Calculated properties

Task: estimate the DFT-r2SCAN result for trigonal Pt3Ag2 (space group P-3m1).
Answer: CIELAB lightness L* 84, CIELAB a* 2, colour coordinate b* 7 and CIELAB chroma C* 7

Task: estimate the DFT-r2SCAN result for tetragonal MnPt6Sn (space group P4/mmm).
Answer: CIELAB lightness L* 82, CIELAB a* 3, colour coordinate b* -2 and CIELAB chroma C* 3

Q: What does DFT-r2SCAN give for Y2Pt4Ga5 (space group Fmmm)?
A: The CIELAB lightness L* is 76, the CIELAB a* is 1, the colour coordinate b* is 6 and the CIELAB chroma C* is 6.

Q: What does DFT-r2SCAN give for Ag12Al3Sn (space group P4/mmm)?
A: The CIELAB lightness L* is 91, the CIELAB a* is -2, the colour coordinate b* is 14 and the CIELAB chroma C* is 14.

Q: What does DFT-r2SCAN give for hexagonal YPt2In3 (space group P6/mmm)?
A: The CIELAB lightness L* is 74, the CIELAB a* is -3, the colour coordinate b* is 2 and the CIELAB chroma C* is 4.

Task: estimate the DFT-r2SCAN result for tetragonal LaPtSiN (space group P4/nmm).
Answer: CIELAB lightness L* 62, CIELAB a* 0.00, colour coordinate b* 2 and CIELAB chroma C* 2

Q: What does DFT-r2SCAN give for rhombohedral Ti2FeIrSb2 (space group R3m)?
A: The CIELAB lightness L* is 74, the CIELAB a* is -2, the colour coordinate b* is -2 and the CIELAB chroma C* is 3.

Task: estimate the DFT-r2SCAN result for cubic TiV2W (space group F-43m).
Answer: CIELAB lightness L* 78, CIELAB a* 1, colour coordinate b* 1 and CIELAB chroma C* 1

Task: estimate the DFT-r2SCAN result for tetragonal SrNi2AsP (space group I4mm).
Answer: CIELAB lightness L* 70, CIELAB a* 6, colour coordinate b* 14 and CIELAB chroma C* 15

Q: What does DFT-r2SCAN give for hexagonal LaCu3Au2 (space group P6/mmm)?
A: The CIELAB lightness L* is 77, the CIELAB a* is 2, the colour coordinate b* is 4 and the CIELAB chroma C* is 4.

Q: What does DFT-r2SCAN give for orthorhombic Zr3ZnC (space group Cmmm)?
A: The CIELAB lightness L* is 76, the CIELAB a* is 2, the colour coordinate b* is 5 and the CIELAB chroma C* is 5.

Q: What does r2SCAN+rVV10 give for monoclinic CaLa3Y2Se6 (space group C2/m)?
A: The CIELAB lightness L* is 59, the CIELAB a* is 0.00, the colour coordinate b* is 34 and the CIELAB chroma C* is 34.

Task: estimate the DFT-r2SCAN result for tetragonal Ti2Mo2Rh (space group I4/mmm).
Answer: CIELAB lightness L* 82, CIELAB a* -1, colour coordinate b* 2 and CIELAB chroma C* 3

Task: estimate the DFT-r2SCAN result for tetragonal AgAu4Zn3 (space group I4/mmm).
Answer: CIELAB lightness L* 89, CIELAB a* 2, colour coordinate b* 6 and CIELAB chroma C* 6

Task: estimate the DFT-r2SCAN result for orthorhombic SrPd3Sb (space group Imma).
Answer: CIELAB lightness L* 76, CIELAB a* 2, colour coordinate b* 1 and CIELAB chroma C* 2

Q: What does DFT-r2SCAN give for tetragonal PrCo2As2 (space group I4/mmm)?
A: The CIELAB lightness L* is 72, the CIELAB a* is 2, the colour coordinate b* is 3 and the CIELAB chroma C* is 4.

Q: What does DFT-r2SCAN give for tetragonal CaAg4In4 (space group I4/m)?
A: The CIELAB lightness L* is 89, the CIELAB a* is -3, the colour coordinate b* is -1 and the CIELAB chroma C* is 3.

Task: estimate the DFT-r2SCAN result for monoclinic SrAu9Zn3 (space group C2/m).
Answer: CIELAB lightness L* 88, CIELAB a* -1, colour coordinate b* 8 and CIELAB chroma C* 8

Task: estimate the DFT-r2SCAN result for BaLa2Rh9 (space group R-3m).
Answer: CIELAB lightness L* 83, CIELAB a* 1, colour coordinate b* 5 and CIELAB chroma C* 5

Task: estimate the DFT-r2SCAN result for tetragonal ordered Zr0.5Ti0.5CuGe2 (space group P4mm).
Answer: CIELAB lightness L* 79, CIELAB a* -1, colour coordinate b* 3 and CIELAB chroma C* 3

Q: What does DFT-r2SCAN give for cubic Cu3PO4 (space group P-43m)?
A: The CIELAB lightness L* is 45, the CIELAB a* is -1, the colour coordinate b* is 0.00 and the CIELAB chroma C* is 1.

Task: estimate the DFT-r2SCAN result for La2EuSi2 (space group P4/mbm).
Answer: CIELAB lightness L* 74, CIELAB a* 2, colour coordinate b* 2 and CIELAB chroma C* 3

Task: estimate the DFT-r2SCAN result for tetragonal Zr3Co2Pd (space group P4/mmm).
Answer: CIELAB lightness L* 75, CIELAB a* -1, colour coordinate b* 5 and CIELAB chroma C* 5

Task: estimate the DFT-r2SCAN result for tetragonal Ru2MnGe (space group P4/mmm).
Answer: CIELAB lightness L* 76, CIELAB a* 1, colour coordinate b* 0.00 and CIELAB chroma C* 1

Task: estimate the DFT-r2SCAN result for tetragonal Ba2RhIr3Sn4 (space group P-4m2).
Answer: CIELAB lightness L* 79, CIELAB a* -5, colour coordinate b* 8 and CIELAB chroma C* 9

Q: What does DFT-r2SCAN give for tetragonal TiMnAu4 (space group P4/mmm)?
A: The CIELAB lightness L* is 74, the CIELAB a* is 1, the colour coordinate b* is -1 and the CIELAB chroma C* is 1.

Task: estimate the DFT-r2SCAN result for monoclinic Y4Pd2Zn5 (space group P2/m).
Answer: CIELAB lightness L* 81, CIELAB a* 0.00, colour coordinate b* 7 and CIELAB chroma C* 7

Task: estimate the DFT-r2SCAN result for monoclinic YMg2Ga4 (space group C2/c).
Answer: CIELAB lightness L* 80, CIELAB a* 1, colour coordinate b* -2 and CIELAB chroma C* 2

Q: What does DFT-r2SCAN give for tetragonal Pt2NiSn (space group I4/mmm)?
A: The CIELAB lightness L* is 80, the CIELAB a* is -1, the colour coordinate b* is 7 and the CIELAB chroma C* is 7.

Task: estimate the DFT-r2SCAN result for LaRu2IrB2 (space group Cmmm).
Answer: CIELAB lightness L* 73, CIELAB a* 4, colour coordinate b* 2 and CIELAB chroma C* 4

Task: estimate the DFT-r2SCAN result for monoclinic FeZn13 (space group C2/m).
Answer: CIELAB lightness L* 86, CIELAB a* 0.00, colour coordinate b* -1 and CIELAB chroma C* 1

Task: estimate the DFT-r2SCAN result for monoclinic ordered Cu2In0.5Ga0.5 (space group C2/m).
Answer: CIELAB lightness L* 82, CIELAB a* -1, colour coordinate b* 0.00 and CIELAB chroma C* 1